Formula	System	Method	Remark	Shortest axis of the pseudocubic unit cell [Å]	Intermediate edge length of the pseudocubic cell [Å]	Largest pseudocubic lattice parameter [Å]
monoclinic (P21/c) ZrO2 where La and Ti occupy 12.5% and 6.25% of the cation sites and compensating vacancies occupy 3.12% of the O sites	zero stress, one Zr26La4Ti2O62 special quasirandom structure (SQS)	r2SCAN+rVV10	not checked against measurements	5.181	5.231	5.359
antipolar Pbca phase of ZrO2 with 6.25% of the cations replaced by Y, another 6.25% by Ga and 3.12% of the O atoms removed for charge compensation	zero stress, one Zr28Y2Ga2O62 special quasirandom structure (SQS)	DFT-r2SCAN	not checked against measurements	5.075	5.124	5.220
antipolar orthorhombic (Pbca) HfO2 with Gd on 6.25% of the cation sites, Sc on 6.25% of the cation sites and compensating vacancies on 3.12% of the O sites	stress-free, one quasi-random Hf28Gd2Sc2O62 cell	DFT-PBEsol	not checked against measurements	5.026	5.095	5.221
monoclinic P21/c Hf0.5Zr0.5O2 with 6.25% cation-site Sc doping and 1.56% of O sites vacant for charge compensation	epitaxially strained to the (111) plane of the polar phase at +3% biaxial strain, in its own lowest-energy orientation, single Hf15Zr15Sc2O63 SQS	DFT-r2SCAN	not checked against measurements	4.996	5.167	5.339
charge-compensated Al-doped tetragonal ZrO2 (P42/nmc) with Al on 6.25% of cation sites and vacancies on 1.56% of O sites	epitaxially strained to the (111) plane of the polar phase at -3% biaxial strain, in its own lowest-energy orientation, single Zr30Al2O63 SQS	r2SCAN+rVV10	not checked against measurements	5.052	5.061	5.225
tetragonal P42/nmc phase of ZrO2 with Y (12.5% of cation sites) and Ti (6.25% of cation sites), charge-balanced by vacancies on 3.12% of the O sublattice	zero stress, one Zr26Y4Ti2O62 special quasirandom structure (SQS)	DFT-PBEsol	not checked against measurements	5.084	5.116	5.124
antipolar Pbca-HfO2 with 6.25% of the host cations replaced by titanium	epitaxially strained to the (001) plane of the polar phase at -2% biaxial strain, in its own lowest-energy orientation, single Hf30Ti2O64 SQS	r2SCAN+rVV10	not checked against measurements	4.899	5.118	5.207
polar orthorhombic ZrO2 (space group 29) with cation-site Ca at 3.12% and compensating O vacancies on 1.56% of the O sublattice	epitaxially strained to the (001) plane of the polar phase at -1% biaxial strain, in its own lowest-energy orientation, single Zr31CaO63 SQS	DFT-r2SCAN	not checked against measurements	5.025	5.149	5.235